Computed values

Formula & System & Functional & Remark & Mean initial-state chemical shift in O 1s binding energy with respect to the same sites in the defect-free host [eV] \\
\hline
amorphous ternary oxide containing gallium and zinc in a mole ratio of 1 to 1 & 13 O atoms (those within 4 Å of the defect) at interstitial H (charge -1; as H on metal; nearest metals Zn at 1.6 Å, Zn at 1.8 Å, Ga at 2.8 Å, Zn at 2.9 Å and Zn at 2.9 Å) & r²SCAN & not checked against measurements; a learned potential made the glass; usually not the lowest form at this charge; without the cell's charged background, about 0.2 eV higher per unit of positive charge & -0.25 \\